optB88-vdW run on triclinic Sn4Ge4Te9S3 (space group P1) (remark: doubtful: it includes the strain energy of another functional's geometry) finished: SnGeS3–SnGeTe3 mixing energy (P21/c endmembers as reference) = 14.18 meV atom⁻¹